Q: What does r2SCAN-D4//ωB97X-D3(BJ) give for the gas-phase dissociative electron attachment e⁻ + GaS → Ga⁻ + S (remark: not checked against measurements; an atom's spin-orbit lowering may be too small)?
A: The thermochemical threshold energy at 0 K is 3.35 eV.

Q: What does PBE0-D3(BJ)//ωB97X-D3(BJ) give for gaseous Ni(CO)2(NH3) (name: amminedicarbonylnickel) (remark: not checked against measurements; the double hybrid and the other functionals disagree)?
A: The vertical ionization energy is 7.05 eV and the adiabatic ionization energy is 6.53 eV.

Q: What does PBE0-D3(BJ)//ωB97X-D3(BJ) give for the gas-phase ion-pair formation e⁻ + (CF3CO)2O → CF3C(O)OCO⁻ (as loosely held pieces) + CF3⁺ + e⁻ (parent molecule: trifluoroacetic anhydride) (remark: not checked against measurements)?
A: The thermochemical threshold energy at 0 K is 8.88 eV.

Q: What does r2SCAN with semicore states give for an O atom (bonded to 2 In and 2 Zn at 1.90 to 2.29 Å) in amorphous In-Zn oxide (In:Zn = 1:1) (defect-free, quenched sample 2) (remark: such values missed their lab check; a learned potential made the glass)?
A: The quadrupole coupling C_Q of ¹⁷O is 2.73 MHz.

Task: estimate the ωB97M-V/SMD//B3LYP-D4 with 12 explicit outer waters plus a DLPNO-CCSD(T) correction found without them result for the aqueous half-reaction [Pd(OH)3(H2O)3]⁺ + 2 H⁺ + 2 e⁻ ⇌ [Pd(OH)(H2O)3]⁺ + 2 H2O (remark: the method's mean absolute error on like measurements is 0.09 V).
Answer: standard reduction potential vs SHE 1.52 V

Q: What does DD-r2SCAN give for the point defect P_Ga in GaAs (net spin 0 μB at charge +2 and 1 μB at charge +1) (remark: such values missed their lab check)?
A: The vertical emission energy if radiative (electron capture at charge +2) is 0.50 eV, the vertical photoionization energy (electron release from charge +1) is 0.90 eV, the vertical emission energy if radiative (hole capture at charge +1) is 0.45 eV and the vertical photoionization energy (hole release from charge +2) is 0.85 eV.

Task: estimate the RPBE result for a coherent epitaxial Pt layer on clean c-TaN(100) (remark: the same calculation in r2SCAN+rVV10 missed its lab check on wetting; includes a change of the substrate itself; a soft, vacancy-free slab, unlike the real crystal; the slab's layers can slide, which moves energies by 0.2 eV).
Answer: energy per atom to add monolayer 3 from the unstrained bulk metal -0.01 eV

Q: What does PBEsol give for an adsorbed manganese cluster of 5 atoms on single-layer WS2 (lowest form found, unreacted with the surface) (remark: the same calculation in r2SCAN+rVV10 missed its lab check)?
A: The binding energy per atom against isolated adatoms (positive if bound) is 1.29 eV, the energy to detach one atom as an isolated adatom is 1.96 eV and the binding energy per atom against free atoms (positive if bound) is 2.31 eV.